Q: What does r²SCAN, of the electrons alone, at long wavelengths give for chalcopyrite AgAlS2 (I-42d)?
A: The refractive index (RI) is 2.300 and the optical anisotropy Δn is 0.079.
As measured, it has a refractive index of 2.3 (chalcopyrite).

Q: What does DFT-r2SCAN give for triclinic Al2Zn3Ag4 (P-1)?
A: The r2SCAN logarithmically averaged phonon energy ħω_log is 14.2 meV and the λ⟨ω²⟩ (r2SCAN) is 96 meV².

Task: estimate the DFT-r2SCAN result for a (101)-oriented orthorhombic AlGaO2 surface (Ima2).
Answer: surface formation energy 0.82 J m⁻²

Q: What does DFT-r2SCAN give for the (010) surface of Fe5B2 (Cmmm)?
A: The surface formation energy is 2.67 J m⁻².

Task: estimate the DFT-r2SCAN result for ScTi2N2 (C2/m) (spin-orbit: if heavy).
Answer: r2SCAN electron-phonon resistivity at 300 K in the lowest-resistivity direction, including any SOC correction 32.72 μΩ·cm, r2SCAN electrical resistivity anisotropy ratio (max/min, including any SOC correction) 1.56, phonon-limited resistivity at 77 K from the Ziman formula (r2SCAN, including any spin-orbit correction) 2.18 μΩ·cm, temperature coefficient of the phonon-limited resistivity at 300 K (r2SCAN, with any spin-orbit correction) 0.468 % per K, Drude scattering time τ at 300 K 19.5 fs and r2SCAN plasma frequency 2.55 eV

Q: What does r²SCAN+rVV10 give for the (110) surface of Hg3BeSe4 (P-43m)?
A: The surface formation energy is 0.36 J m⁻².

Task: estimate the r²SCAN+rVV10 result for rhombohedral In3Bi3Se8 (R-3m).
Answer: heat of formation -0.46 eV/atom

Q: What does DFT-r2SCAN give for tetragonal Ti2NaN3 (I4/mmm)?
A: The D_calc is 3.63 g/cc and the cohesive energy per atom is 5.61 eV/atom.